[PBEsol] Al4GaSb5 (I-4) (remark: doubtful): electron band mass = 0.16 mₑ